Crystal  Symmetry  Method  Remark  Formation energy from the elements [eV atom⁻¹]  expt.
sodium cobalt tin oxide (Na2CoSnO4)  P2/m  PBEsol  -  -1.46  -
TiWGeSi3  C2  r2SCAN  -  -0.30  -
barium magnesium telluride (Ba4MgTe5)  R-3m  GAM  -  -1.22  -
HfCo4Pt intermetallic  F-43m  PBEsol  -  -0.35  -
ordered Mg0.5Zn0.5Al2O4  R3m  vdW-DF-cx  doubtful: it includes the strain energy of another functional's geometry  -2.93  -
ScGa3Al2 intermetallic  P-3m1  r2SCAN-L  -  -0.22  -
MgAg2TiSe4  I-4  LDA  doubtful: it includes the strain energy of another functional's geometry  -0.64  -
ordered Mg0.5Hg0.5S  P3m1  PET-MAD-S 1.6 (machine-learned potential)  -  -0.94  -
ZrRu2Zn  P4/mmm  PBEsol  -  -0.28  -
WSi5C6  P3m1  HSE06  doubtful: it includes the strain energy of another functional's geometry  -0.07  -
VGe2W3  P4/mmm  PBEsol  -  0.17  -
zinc hafnium nitride (ZnHfN2)  R-3m  SevenNet-l3i5 (machine-learned potential)  -  -0.94  -
CaZnSi  P63/mmc  PBEsol  -  -0.48  -
Sr4SnP  P4/mmm  PET-MAD-S 1.6 (machine-learned potential)  -  -0.82  -
ordered Hf2CSi0.5Sn0.5  P-6m2  PET-OMAD-S (machine-learned potential)  -  -0.86  -
VW2CN2  Amm2  r2SCAN  -  -0.50  -
Ca2Pd2Mg  Immm  r2SCAN  -  -0.66  -
ordered ZnS0.8Te0.2  Imm2  LDA  doubtful: it includes the strain energy of another functional's geometry  -0.76  -
MoV5 intermetallic  Cmmm  PET-OMat-S (machine-learned potential)  -  -0.04  -
KLaGeF6  P3  PET-MAD-S 1.6 (machine-learned potential)  -  -3.41  -
Sn2CdS2Se  P3m1  N12  -  -0.36  -
ordered Cd0.25Zn0.75O  R-3m  r2SCAN  -  -1.45  -
sodium copper oxide (NaCu3O2)  P2  N12  -  -0.59  -
In2CF2  P-3m1  PBEsol  -  -0.78  -
ordered Rb0.75K0.25I  Cmmm  HSE06  -  -1.70  -
Ga3Al3Sb5As  P3m1  HSE06  doubtful: it includes the strain energy of another functional's geometry  -0.29  -
ordered In0.5Al0.5BP2  Pm  r2SCAN  -  -0.11  -
tin bismuth telluride (SnBi2Te4)  R-3m  LDA  doubtful: it includes the strain energy of another functional's geometry  -0.22  formation enthalpy = -170.5 kJ/mol (298 K, EMF)
Te4AsP3Se2  Cm  HSE06+D3(BJ)  -  0.08  -
tantalum niobium vanadium carbide (TaNbV2C3)  R3m  r2SCAN  -  -0.56  -
CsAg2ScP2O8  P-3m1  SevenNet-l3i5 (machine-learned potential)  -  -2.04  -
InGa2B2Bi5  R3m  HSE06  -  0.46  -